Simulation summary

Calculations on a Zn atom (bonded to 4 O at 1.92 to 2.15 Å) in non-crystalline InGaZnO4 formed by cooling at 270 kelvin per picosecond (defect-free quenched configuration #5) with LAK on r2SCAN geometries (remark: such values missed their lab check; a learned potential made the glass) yield a quadrupole coupling C_Q of ⁶⁷Zn of 14.0 MHz.

Calculations on a Zn atom (bonded to 4 O; 3.86 Å from the defect) at an O vacancy (charge +2; the missing O was bonded to 4 Zn; nearest metals Zn at 2.4 Å, Zn at 2.5 Å, Zn at 2.5 Å, Zn at 2.7 Å and Zn at 3.6 Å) in amorphous Ga-Zn oxide (Ga:Zn = 1:5) with LAK on r2SCAN geometries (remark: such values missed their lab check; a learned potential made the glass) yield a quadrupole coupling C_Q of ⁶⁷Zn of 23.5 MHz.

Calculations on a Zn atom (bonded to 5 O; 2.93 Å from the defect) at interstitial H (charge -1; as a hydroxyl; nearest metals Zn at 2.3 Å, Zn at 2.4 Å, Ga at 2.4 Å, Zn at 2.7 Å and Zn at 2.9 Å) in amorphous mixed oxide of indium, gallium and zinc in the atomic proportions 1:3:6 with LAK on r2SCAN geometries (remark: such values missed their lab check; a learned potential made the glass; metals trap two of the electrons, and in HSE06 such forms are almost never as stable as charge +1) yield a quadrupole coupling C_Q of ⁶⁷Zn of 22.6 MHz.

With LAK on r2SCAN geometries, we obtain for a Zn atom (bonded to 4 O; 2.27 Å from the defect) at interstitial H (charge -1; as H on metal; nearest metals Zn at 1.7 Å, In at 1.9 Å, Zn at 2.3 Å, Zn at 2.9 Å and Ga at 3.1 Å) in amorphous mixed oxide of indium, gallium and zinc in the atomic proportions 1:1:2 (remark: such values missed their lab check; a learned potential made the glass; usually not the lowest form at this charge; includes a lasting rearrangement of the glass) a quadrupole coupling C_Q of ⁶⁷Zn of -28.6 MHz.

Calculations on a Zn atom (with a share of the trapped electrons; neighbours O at 1.94, 1.98 and 2.00 Å; nearest metal Zn at 2.50 Å; 1.76 Å from the defect) at an O vacancy holding one H (charge -1; as H on metal; the missing O was bonded to 4 Zn; nearest metals Zn at 1.6 Å, Zn at 1.8 Å, Zn at 1.9 Å, Zn at 2.1 Å and Zn at 2.9 Å) in amorphous Ga-Zn oxide (Ga:Zn = 1:2) with DFT-r2SCAN (remark: such values missed their lab check; a learned potential made the glass; it may ionize in a larger cell; metals trap two of the electrons, and in HSE06 such forms are almost never as stable as charge +1) yield a quadrupole coupling C_Q of ⁶⁷Zn of 13.1 MHz and a field-gradient asymmetry η of 0.44.

Calculations on a Zn atom (bonded to 4 O at 1.98 to 1.99 Å) in amorphous mixed oxide of indium, gallium and zinc in the atomic proportions 2:3:1 (defect-free quenched configuration #2) with LAK on r2SCAN geometries (remark: such values missed their lab check; a learned potential made the glass) yield a quadrupole coupling C_Q of ⁶⁷Zn of 3.2 MHz.

With DFT-r2SCAN, we obtain for a Zn atom (bonded to 4 O; 3.86 Å from the defect) at interstitial H (charge -1; as H on metal; nearest metals Zn at 1.7 Å, Zn at 1.8 Å, In at 2.1 Å, In at 3.1 Å and In at 3.3 Å) in amorphous mixed oxide of indium, gallium and zinc in the atomic proportions 2:1:1 (remark: such values missed their lab check; a learned potential made the glass; usually not the lowest form at this charge) a quadrupole coupling C_Q of ⁶⁷Zn of 30.7 MHz and a field-gradient asymmetry η of 0.35.

Calculations on a Zn atom (bonded to 4 O; 2.82 Å from the defect) at interstitial H (charge -1; as H on metal; nearest metals In at 1.8 Å, Zn at 1.8 Å, In at 2.8 Å, Zn at 2.8 Å and Zn at 3.0 Å) in amorphous mixed oxide of indium, gallium and zinc in the atomic proportions 3:1:2 with HSE06 on r2SCAN geometries (remark: such values missed their lab check; a learned potential made the glass; usually not the lowest form at this charge; includes a lasting rearrangement of the glass) yield a quadrupole coupling C_Q of ⁶⁷Zn of -17.3 MHz.

Calculations on a Zn atom (bonded to 4 O; 2.54 Å from the defect) at interstitial H (charge -1; as a hydroxyl; nearest metals Zn at 2.3 Å, Zn at 2.4 Å, Zn at 2.5 Å, Zn at 2.7 Å and Zn at 2.9 Å) in In-Zn-O in the amorphous phase (In:Zn at. ratio 1:3) with HSE06 on r2SCAN geometries (remark: such values missed their lab check; a learned potential made the glass; it may ionize in a larger cell; metals trap two of the electrons, and in HSE06 such forms are almost never as stable as charge +1; includes a lasting rearrangement of the glass) yield a quadrupole coupling C_Q of ⁶⁷Zn of -20.7 MHz.